Calculated properties

When gaseous [(CuH)2]⁻ (doublet, anion of: copper monohydride dimer) is calculated with ωB97X-D3(BJ), the minimum Hirshfeld atomic charge q(Cu) is -0.35 e, the highest Hirshfeld charge on any Cu atom is -0.08 e, the minimum Hirshfeld atomic charge q(H) is -0.33 e, the highest Hirshfeld charge on any H atom is -0.24 e, the minimum Cu atomic spin population (Hirshfeld) is 0.09 and the maximum Hirshfeld spin population on a single Cu atom is 0.86.